First-principles data

compound  space group  system  functional  remark  surface energy [J/m²]
MgZn4Te5  I-4  (130) surface  DFT-r2SCAN  -  0.4
AsCdSe3Tl(021) surface  No. 31  -  r2SCAN+rVV10  may be polar  0.4
Ag2Te3(01-15) surface  No. 166  -  r2SCAN+rVV10  -  0.4
LiInSi  F-43m  (111) surface  r2SCAN+rVV10  may be polar  0.9